According to PBEsol, N at the Σ7 (321)[-111] symmetric tilt grain boundary in bcc Mo (one solute atom per 0.93 nm²) (remark: the same calculation in r2SCAN missed its lab check) has a segregation energy from an interstitial site in bulk Mo (negative if bound) (most stable site) of -1.71 eV.
At the RPBE level, hydrogen at the coincidence-lattice interface between Mo(110) and bcc Ta(110) (solute coverage 1 atom per 0.63 nm², 9:8 coincidence cell, 19.5° rotation, Ta strained 1.1% and 1.1%) (remark: not checked against measurements; an idealized interface, with no sites tried inside the Ta; an atom of the conductor has entered the other material) shows a segregation energy from an interstitial site in bulk Mo (negative if bound) (most stable site) of -0.63 eV.
According to PBEsol, boron at the coincidence-lattice interface of molybdenum (110) with the titanium-terminated (111) face of TiN (interfacial solute density of one atom per 0.98 nm², 14:13 surface cells in coincidence at 0.8°, TiN side strained by 0.2% and -2.7%) (remark: not checked against measurements; an idealized interface, with no sites tried inside the TiN) has a segregation energy from an interstitial site in bulk Mo (negative if bound) (most stable site) of -1.87 eV.
According to r2SCAN, interfacial H at coincident Mo(110)/Ru(0001) (solute coverage 1 atom per 1.05 nm², 15:16 coincidence cell, 24.7° rotation, Ru strained 3% and 0.9%) (remark: not checked against measurements; an idealized interface, with no sites tried inside the Ru) has a segregation energy from an interstitial site in bulk Mo (negative if bound) (most stable site) of -0.51 eV.
At the r2SCAN level, B at the coincidence interface of Mo(110) with O-terminated α-quartz SiO2(0001) (substituting for Mo 1.5 Å from the interface plane, one solute atom per 1.19 nm², matched at 17:6 surface cells, rotated by 4.7°, SiO2 strained by -0.9% and -4.3%) (remark: not checked against measurements; an idealized interface, with no sites tried inside the SiO2; the partner has distorted) shows a segregation energy from an interstitial site in bulk Mo (negative if bound) of -1.52 eV.
According to RPBE, C at the coincidence interface of Mo(110) with Ta-terminated WC-type TaN(0001) (one solute atom per 1.05 nm², matched at 15:14 surface cells, rotated by 0.4°, TaN strained by 1.4% and -0.7%) (remark: not checked against measurements; an idealized interface, with no sites tried inside the TaN) has a segregation energy from an interstitial site in bulk Mo (negative if bound) (most stable site) of -1.99 eV.
According to PBEsol, H at the coincidence interface of Mo(110) with Si-terminated 3C-SiC(111) (one solute atom per 0.84 nm², matched at 6:5 surface cells, rotated by 19.5°, SiC strained by 2.3% and 0.2%) (remark: not checked against measurements; an idealized interface, with no sites tried inside the SiC) has a segregation energy from an interstitial site in bulk Mo (negative if bound) (most stable site) of -0.79 eV.
According to r2SCAN, O segregant at the Al-terminated Mo(110)/α-Al<sub>2</sub>O<sub>3</sub>(0001) coincidence interface (interfacial solute density of one atom per 0.77 nm², 11:4 surface cells in coincidence at 7.1°, Al<sub>2</sub>O<sub>3</sub> side strained by 2.4% and -3.9%) (remark: not checked against measurements; an idealized interface, with no sites tried inside the Al2O3; the cell's two interfaces act on each other across the thin layer) has a segregation energy from an interstitial site in bulk Mo (negative if bound) (most stable site) of -4.06 eV.